ZrTi2N3 (P-3m1), neutral N interstitial, 24-atom cell, from the pure elements by LDA (remark: doubtful: it includes the strain energy of another functional's geometry) -> formation energy 3.66 eV
4Hb-TaSe2 (P63/mmc), neutral Ta vacancy (site 2 of 2), 36-atom cell, Se-rich by r²SCAN+D3(BJ) -> formation energy 1.67 eV